First-principles data

With hybrid DFT (HSE06), we obtain for La on Zr's site in monoclinic ZrO2 [P21/c] (charge +2, spin 3/2, about C1 symmetry, nucleus: Zr with 7 O at 2.03 to 2.33 Å, 9.43 Å from the atom with the most spin) (remark: a lower, rearranged state exists; the isotropic part is numerically unsure by about 3 MHz; the isotropic part lacks core polarization) an a_iso(⁹¹Zr) of -2.81 MHz.
With DD-PBE0 on HSE06 geometries, we obtain for a La dopant on a Hf site paired with a missing O atom in ordered Hf0.5Zr0.5O2 [Pc] (polar orthorhombic phase, Hf and Zr in alternate (001) planes, charge 0, spin 1/2, on the O site with 2 Hf and 1 Zr at a mean 2.11 Å, about C1 symmetry, nucleus: Zr with 7 O at 2.04 to 2.27 Å, 3.53 Å from the atom with the most spin) (remark: the isotropic part is numerically unsure by about 3 MHz; the isotropic part lacks core polarization) an a_iso(⁹¹Zr) of -14.4 MHz.